Calculated properties

## α-Al2O3 (R-3c), K in an interstitial position (K_i), using elemental reference phases for the atomic chemical potentials
rev-vdW-DF2 with HSE06 band edges results
remark: a lower state may be missing; not checked against measurements
formation energy with Fermi level in mid gap: 9.34 eV
most stable charge with Fermi level in mid gap: 1 e

## gas-phase ligand exchange between MoOCl4 and AlH3 to form MoH(O)Cl3 and AlH2Cl
r2SCAN-D4//ωB97X-D3(BJ) (ωB97X-V for some structures) results
remark: not checked against measurements
transition-state enthalpy at 298 K (relative to the separated reactants, singlet path, step 2 of 2): -88.9 kJ/mol

## P4mm PbTiO3(001) slab between two RuO2-terminated SrRuO3(001) electrodes held at the same potential, 17 cation planes thick, ending in PbO, cubic perovskite SrRuO3 strained to fit the film, abrupt single-domain model, with Sr in place of all the outermost cations at its top interface, polarized toward the top interface
spin-polarized r2SCAN+rVV10 on geometries relaxed without spin results
remark: the same calculation in HSE06 missed its lab check; carriers spilled into the film in r2SCAN+rVV10, so barriers and fields reflect a pinned band edge, not the interface
electron barrier (interface that the polarization points away from): 1.12 eV
electron barrier (interface that the polarization points toward): -0.29 eV
hole barrier (interface that the polarization points away from): 0.83 eV
hole barrier (interface that the polarization points toward): 2.23 eV

## amorphous In-Ga-Zn oxide (In:Ga:Zn = 4:2:3), O atom (bonded to 3 In and 1 Zn; 2.55 Å from the defect) at an O vacancy holding two H (charge 0; as two H on metals; the missing O was bonded to 2 In and 2 Ga; nearest metals Ga at 1.7 Å, Ga at 2.2 Å, In at 2.4 Å, In at 2.4 Å and Zn at 3.6 Å)
LAK on r2SCAN geometries results
remark: such values missed their lab check; a learned potential made the glass
quadrupole coupling C_Q of ¹⁷O: 2.40 MHz

## amorphous SiO2 of low density, reaction Si-O + HF → Si-F + H-O of one molecule with one Si-O bond, at one 1.62 Å bond picked as typical, with the attacked Si bonded to 4 O, and the leaving O to 2 Si at an angle of 125° to the bond
r2SCAN on r2SCAN+rVV10 geometries results
remark: barely checked against measurements; the glass is a bond-switching model; probably about 0.2 eV too low, to judge by coupled cluster on molecules; the attacked bond doesn't fully break
transition-state energy (relative to the free gas and the empty glass): 1.07 eV
activation barrier (from the molecule's lowest state beside the bond): 1.08 eV

## isolated neutral Mn–Kr atom pair, lowest electronic state found, relative to the separated-atom limit
scalar-relativistic ωB97M-V results
remark: not checked against measurements
interaction energy (1.2 Å apart): 52.09 eV
interaction energy (1.3 Å apart): 35.31 eV
interaction energy (1.4 Å apart): 24.30 eV
interaction energy (1.5 Å apart): 16.88 eV
interaction energy (1.6 Å apart): 11.93 eV
interaction energy (1.8 Å apart): 5.941 eV

## gaseous SnF3Br, name: bromotrifluorotin
ωB97X-D3(BJ) results
zero-point energy: 0.191 eV
lowest harmonic wavenumber: 112 cm-1
highest harmonic wavenumber: 678 cm-1

## perovskite CaHfO3, (001) film at +2% biaxial strain, space group P21/m, pseudocubic axes a ≤ b
DFT-PBEsol results
remark: the same calculation in PBEsol on the r2SCAN+rVV10 structure missed its lab check
optical permittivity along a: 4.47
optical permittivity along b: 4.41
optical permittivity along c: 4.43

## amorphous phase of In-Ga-Zn-O with 3:1:2 cation stoichiometry, In atom (with a share of the trapped electrons; neighbours O at 2.05, 2.10 and 2.15 Å; nearest metal In at 2.81 Å; 3.07 Å from the defect) at interstitial H (charge -1; as a hydroxyl; nearest metals In at 2.6 Å, In at 2.6 Å, Ga at 2.7 Å, Zn at 2.8 Å and In at 3.1 Å)
LAK ΔSCF on r2SCAN geometries results
remark: not checked against measurements; a learned potential made the glass; it may ionize in a larger cell; metals trap two of the electrons, and in HSE06 such forms are almost never as stable as charge +1; without the cell's charged background, about 0.2 eV higher per unit of positive charge
core-level In 3d binding-energy shift (relative to its element's mean in the defect-free film): -0.61 eV

## Si (Fd-3m), Si primary knock-on atom (PKA), PKA coordinated by 4 Si, 144-atom supercell, 0 K, recoil direction [-0.6 1 -0.49], 18° from the direction to a bonded neighbor, impact parameter 0.7 Å with the Si atom 2.2 Å ahead
r2SCAN molecular dynamics results
remark: not checked against measurements; may be too low, as the damage wasn't relaxed
threshold displacement energy (for any lasting damage): 13.7 eV
threshold displacement energy (for a Frenkel pair, not necessarily of the struck atom): 13.7 eV

## solid Mo(C5H4tBu)2Cl2, molecular crystal, space group P21
rev-vdW-DF2 results
density: 1.575 g/cm³
lattice constant along the unique axis: 10.365 Å
lowest optical phonon wavenumber at Γ: 25 cm-1

## SiCl2F2/RhSi(011) (MnP-type, Si-terminated, axes b < a < c)
r2SCAN+rVV10//rev-vdW-DF2 results
remark: the same calculation in rev-vdW-DF2 missed its lab check
adsorption energy (negative if bound): -0.45 eV
formation energy (against HF(g), SiH4(g), HCl(g) and H2(g)): -4.86 eV

## SiH2CH3(ads) → SiHCH3(ads) + H(ads) on CoSi2(110) with mixed Co/Si termination
harmonic transition-state theory on rev-vdW-DF2 results
remark: this method missed its lab check on barriers
log10 of the forward rate constant in s⁻¹ (200 °C): 11.9
log10 of the forward rate constant in s⁻¹ (300 °C): 12.2
log10 of the forward rate constant in s⁻¹ (400 °C): 12.4
log10 of the backward rate constant in s⁻¹ (300 °C, per site at unit coverages): 11.9

## Si3N4 on the polar faces of Al0.25Ga0.75N, N atom (bonded to 3 Si at 1.61 to 1.73 Å; 3.4 Å from the defect's centre; 5.6 Å into the amorphous Si3N4 from the interface at the N face (000-1) of Al0.25Ga0.75N) at an N vacancy (charge 0; spin moment 1 μB; 3.4 Å into the amorphous Si3N4 from the interface at the metal face (0001) of Al0.25Ga0.75N) in a stack
HSE06 ΔSCF results
remark: atoms' shifts narrowly missed their lab check; one small model of the interface; the mean of any spin-split line; includes this model's interface dipole
core-level N 1s binding-energy shift (relative to the mean line inside the Al0.25Ga0.75N without the defect): -0.17 eV

## amorphous In-Zn-O with In:Zn = 1:5, Zn atom (bonded to 4 O; 2.38 Å from the defect) at an O vacancy holding two H (charge +2; as one H on metal and a hydroxyl; the missing O was bonded to 1 In and 3 Zn; nearest metals Zn at 1.9 Å, Zn at 2.2 Å, In at 2.3 Å, Zn at 2.8 Å and Zn at 3.1 Å)
DFT-r2SCAN results
remark: not checked against measurements; a learned potential made the glass; without the cell's charged background, about 0.2 eV higher per unit of positive charge; with the core hole its sign may differ
initial-state Zn 1s binding-energy shift (relative to its element's mean in the defect-free film): 0.54 eV
initial-state Zn 1s binding-energy shift (relative to the same atom without the defect): 0.24 eV

## chlorine incorporated in place of oxygen in an amorphous oxide of In, Ga and Zn in the atomic ratio 3:2:1, E_F = E_CBM, μ referenced to ½Cl2 and ½O2
DFT-HSE06 results
remark: a learned potential made the glass; not checked against measurements
standard deviation over sites of the formation energy (charge +1): 0.63 eV

## AlAs (F-43m), Lomer edge dislocation, Burgers vector 1/2⟨110⟩, line along ⟨110⟩, glide plane (001), core structure: 5/7 ring, dipole array with cores 20 Å apart
HSE06 on r2SCAN geometries results
remark: not checked against measurements; the crystal between the cell's cores is strongly sheared
line energy (core and elastic parts, mean of the Al and As cores): 1.116 eV/Å

## dissociation of adsorbed cyclo[C(CH2CH3)(O)CHCHCHCH] into cyclo[C(CH2CH3)(O)CHCCHCH]* and H* on Rh(211)
optB88-vdW//rev-vdW-DF2 results
remark: the same calculation in rev-vdW-DF2 missed its lab check
activation barrier from the adsorbed reactant: 0.95 eV

## amorphous Hf2Si2O5N2, reaction Hf-N + NH3 → Hf-NH2 + H-N of one molecule with one Hf-N bond, at one 2.01 Å bond picked for a low transition state and for a low product, with the attacked Hf bonded to 4 O and 2 N, and the leaving N to 2 Si and 1 Hf at angles of 121° and 138° to the bond, at the transition state
r2SCAN+rVV10 results
remark: a learned potential made the glass; other bonds change too; the attacked bond doesn't fully break; a higher saddle may lie on the way
Bader charge of the attacked Hf: 2.60 e
Bader charge of the leaving N: -1.97 e
Bader charge of the molecule's N: -1.40 e
Bader charge of the transferred H: 0.44 e

## o-HfO2 (Pca2₁, polar), (111)-oriented film, ε = -3% (biaxial), monodomain, x1 along the long cell axis, x3 along P referenced to fluorite
DFT (LDA) results
remark: not checked against measurements
elastic constant C11: 494 GPa
elastic constant C22: 441 GPa
elastic constant C33: 396 GPa
elastic constant C23: 155 GPa
elastic constant C13: 168 GPa
elastic constant C12: 220 GPa

## amorphous SiBCN with 8% H (modelled as Si28B24N54C8H10), reaction Si-N + H2O → Si-OH + H-N of one molecule with one Si-N bond, at one 1.74 Å bond picked as typical, with the attacked Si bonded to 4 N, and the leaving N to 1 B and 2 Si at angles of 116° and 121° to the bond
PBE0-D3(BJ) on r2SCAN+rVV10 geometries results
remark: barely checked against measurements; the glass is a bond-switching model; other bonds change too; this glass's gap and easiest reactions may be those of defects; probably about 0.2 eV too low, to judge by coupled cluster on molecules; the attacked bond doesn't fully break
transition-state energy (relative to the free gas and the empty glass): 1.25 eV
activation barrier (from the molecule's lowest state beside the bond): 1.18 eV

## WC (P-6m2), Cu diffusing interstitially
RPBE on r2SCAN geometries results
remark: not checked against measurements
migration barrier (within the (001) plane): 3.54 eV
upper bound on the migration barrier (in all three dimensions): 5.42 eV
solution energy at the highest saddle (against bulk Cu): 9.97 eV

## isolated neutral Y–Pb atom pair, lowest electronic state found, relative to the separated-atom limit
scalar-relativistic LDA results
remark: not checked against measurements; lacks spin-orbit coupling, which matters here
interaction energy (1.8 Å apart): 10.45 eV
interaction energy (2 Å apart): 3.276 eV
interaction energy (2.2 Å apart): -0.092 eV
interaction energy (2.4 Å apart): -1.680 eV
interaction energy (2.6 Å apart): -2.476 eV

## wurtzite GaN with Mg on 8.33% of the cation sites and Ti on 8.33% of the cation sites, (0001) film at +2% biaxial strain, one quasi-random Ga40Mg4Ti4N48 cell
HSE06 on r2SCAN+rVV10 geometries results
remark: this method missed its lab check
calculated band gap (counting any defect levels): 3.0 eV